formula & symmetry & system & measured & functional & remark & result \\
\hline
Cr5Ru3 & Cmmm, #65 & - & Cr5Ru3 (phase not stated): band gap = 0 eV (a metal, no gap) & LDA & - & calculated Eg 0.0 eV \\
Au3NO3Se & R3c, #161 & - & - & r2SCAN & - & elastic stiffness constant C33 81.90 GPa; elastic stiffness constant C44 20.17 GPa; Voigt-Reuss-Hill Poisson ratio ν_VRH 0.384; longitudinal sound speed in the polycrystalline material 2.867 km/s; polycrystalline shear wave velocity 1.245 km/s; Debye temperature from elastic constants 166.9 K \\
PtAs & P63/mmc, #194 & - & - & PBEsol & - & lowest optical phonon frequency at Γ (imaginary shown as negative) 45.84 cm-1 \\
TiS2 & P63/mmc, #194 & - & - & GFN1-xTB (tight binding) & doubtful: it relaxed to a cell whose proportions differ from the given one's by over 8% & near-Fermi-level density of states (DOS, window half-width ≈ 0.2 eV) 1.321 states/eV per atom; total energy with respect to the C2/m structure 156.4 meV atom⁻¹ \\
Ta5AgIn4 & P4/mmm, #123 & at 16 GPa & - & MGGAC & - & n at 193 nm 2.054 \\
V5Ru2Fe & I4/mmm, #139 & - & - & LDA & - & near-Fermi-level density of states (DOS, window half-width ≈ 0.2 eV) 0.907 states/eV per atom \\
InAl5As3P3 & P3m1, #156 & -1.5% uniaxial strain along [11-20] & - & B3LYP & - & calculated Eg 1.8 eV \\
Ca5In4Sn & P4/mmm, #123 & - & - & HSE06 & - & near-Fermi-level density of states (DOS, window half-width ≈ 0.2 eV) 0.409 states/eV per atom \\